[HSE] UCdO4 [Cmmm], (010) surface, 14.1 Å film: calculated band gap = 3.84 eV
[HSE03] Pb4SSe2Te(11-20) surface [R3m, #160], 6.5 Å thick: calculated band gap = 0.99 eV
[r2SCAN+SOC] Zr3NbBi [C2/m]: calculated band gap = 0.00 eV
[PBEsol+DMFT] Rh2Ni3(001) surface [Immm, #71], 12.8 Å thick: calculated band gap = 0.00 eV
[HSE] ZrIrAs [P-62m], (10-10) surface, 11.4 Å film: calculated band gap = 0.00 eV
[HISS] BaBi2O4 [R-3m, #166], two-dimensional (2D) nanosheet, number of layers: 3: calculated band gap = 3.56 eV
[r²SCAN] CeCoGeH(100) surface [P4/nmm, #129], 9.9 Å thick (remark: doubtful: the gap is so narrow that the bands may be crossed or inverted): calculated band gap = 0.03 eV
[HSE] MgAgSn(110) surface [I4/mmm, #139], 6.8 Å thick: calculated band gap = 0.00 eV
[HSE] Cu2SnS3 [Cm] (remark: doubtful): calculated band gap = 0.54 eV
[GGA-PBEsol] RuCo2Al, (110) film, about 8 Å thick, with Pt for the outermost Al: calculated band gap = 0.00 eV
[HSE] BeZnS2 [Cm, #8]: calculated band gap = 3.83 eV
[HSE] InAu2SbBi2 [Cm, #8]: calculated band gap = 0.00 eV
[PBEsol+DMFT] LiBa2RuO6(110) surface [Fm-3m, #225], 5.6 Å thick: calculated band gap = 0.00 eV
[HSE] Mg2Hf3ZrIn2 [Fmmm, #69]: calculated band gap = 0.00 eV
[HSEsol+SOC] YSc2S3 [P-3m1, #164]: calculated band gap = 0.00 eV
[r²SCAN] Ti3VCo4 [P4/mmm, #123]: calculated band gap = 0.00 eV